Task: estimate the GGA-PBEsol result for tetragonal CsRbSCl$_6$ (P4/nmm).
Answer: E$_f$ -1.13 eV/atom

Q: What does PET-OMat-S (machine-learned potential) give for potarite (PdHg)?
A: The E$_f$ is -0.17 eV/atom.
Measurements on it find a formation enthalpy of -11.3 kcal/mol.

Task: estimate the PET-OMat-S (machine-learned potential) result for hexagonal TaW$_4$N$_5$ (P-6m2).
Answer: E$_f$ -0.40 eV/atom

Task: estimate the r²SCAN result for rhombohedral P$_4$Te$_3$ (R-3m) (remark: doubtful: it includes the strain energy of another functional's geometry).
Answer: E$_f$ 0.30 eV/atom

Task: estimate the MACE-MPA-0 (machine-learned potential) result for tetragonal NbHfSr₂O₆ (P4/m, no. 83).
Answer: E$_f$ -3.21 eV/atom

Task: estimate the GGA-PBEsol result for Nb4AsP3 (Cc) (Cc order with 38% unlike pairs).
Answer: E$_f$ -1.01 eV/atom

Q: What does GGA-PBEsol give for tetragonal ZrPtSiP (P4/nmm)?
A: The E$_f$ is -0.78 eV/atom.

Task: estimate the r²SCAN result for tetragonal lead ferrotantalate (P4/mmm) (remark: not the ground state; doubtful: it includes the strain energy of another functional's geometry).
Answer: E$_f$ -2.07 eV/atom

Q: What does GGA-PBEsol give for rhombohedral titanium(IV) carbide (R3m)?
A: The E$_f$ is 0.03 eV/atom.
In the lab, TiC (NaCl type, Fm-3m) shows a formation enthalpy of -0.959 eV/atom (298 K).

Q: What does GGA-PBEsol give for LiCNi3 (Pm-3m) (remark: doubtful: it includes the strain energy of another functional's geometry)?
A: The E$_f$ is -0.06 eV/atom.

Task: estimate the rev-vdW-DF2 result for monoclinic manganous bromide (C2/m).
Answer: E$_f$ -0.97 eV/atom
Experimentally, MnBr2 (trigonal, P-3m1) has a formation enthalpy of -379 kJ/mol (298 K).

Q: What does r²SCAN give for NbW2TiO8 (Cmmm) (remark: doubtful: it includes the strain energy of another functional's geometry)?
A: The E$_f$ is -2.50 eV/atom.